Simulation summary

Crystal & System & Functional & Result \\
\hline
antipolar o-HfO$_2$ (Pbca) with 6.25% Sc cation substitution compensated by 1.56% vacancies on the O sublattice & polar-phase (001) in-plane lattice, ε$_∥$ = -1%, this phase in its lowest-energy epitaxial orientation, single quasirandom Hf$_{30}$Sc$_2$O$_{63}$ supercell & r2SCAN+rVV10 & effective coordination number of Sc 6.3; mean bond length of Sc 2.132 Å; effective coordination number of Hf 6.8; mean bond length of Hf 2.124 Å; effective coordination number of O 3.4; mean bond length of O 2.123 Å \\
orthorhombic antipolar HfO$_2$ (space group No. 61, Pbca) containing scandium on 6.25% and vanadium on 6.25% of its cation sites & fully relaxed Hf$_{28}$Sc$_2$V$_2$O$_{64}$ supercell, one special quasi-random structure & r2SCAN+rVV10 & effective coordination number of Sc 6.8; mean bond length of Sc 2.158 Å; effective coordination number of Hf 6.8; mean bond length of Hf 2.128 Å; effective coordination number of V 5.9; mean bond length of V 1.945 Å \\